Calculated properties

crystal; method; remark; result
one Y atom on a substrate-free 1T-PtSe2 single layer with an isolated Se vacancy in the upper atomic plane of Se; r2SCAN+rVV10; "not checked against measurements; from below, a trap on the path costs more to leave; leaving the opening costs more"; "energy barrier for penetration through the sheet from above, measured from the landing site 1.72 eV; bottom-to-top penetration barrier (E_b) from the as-landed adsorbed state 0.33 eV"
CsCl-type ZnRh; RPBE; not checked against measurements; resistivity–mean free path product, constant-λ approximation 7.59 ×10⁻¹⁶ Ω m²